Computed values

Q: What does phonons at Γ and the response to a field (r2SCAN) give for AgZnGaS3 in C222_1 (temperature: 600, bands: hse06, carriers: holes, doping: 19)?
A: The ε_static as supplied to AMSET is 9.0 and the ħω_po is 39 meV.

Task: estimate the phonons at Γ and the response to a field (r2SCAN) result for Bi3Mo2AsO12 in P1.
Answer: ε_static as supplied to AMSET 26.1 and ħω_po 44 meV

Task: estimate the phonons at Γ and the response to a field (r2SCAN) result for orthorhombic BaZn2As2.
Answer: ε_static as supplied to AMSET 22.7 and ħω_po 21 meV

Q: What does phonons at Γ and the response to a field (r2SCAN+rVV10) give for La2OSe2 in P2_1/c?
A: The ε_static as supplied to AMSET is 19.2 and the ħω_po is 33 meV.

Q: What does phonons at Γ and the response to a field (r2SCAN) give for YWB4 in Pbam?
A: The ε_static as supplied to AMSET is 35.0 and the ħω_po is 28 meV.

Q: What does phonons at Γ and the response to a field (r2SCAN) give for CoScTe in F-43m?
A: The ε_static as supplied to AMSET is 24.3 and the ħω_po is 33 meV.

Task: estimate the phonons at Γ and the response to a field (r2SCAN+rVV10) result for ordered ZnTe0.25S0.75 in Pmn2_1 (temperature: 600, bands: hse06, carriers: holes, doping: 19).
Answer: ε_static as supplied to AMSET 9.1 and ħω_po 38 meV

Task: estimate the phonons at Γ and the response to a field (r2SCAN) result for LiSrSb in Pnma.
Answer: ε_static as supplied to AMSET 16.7 and ħω_po 21 meV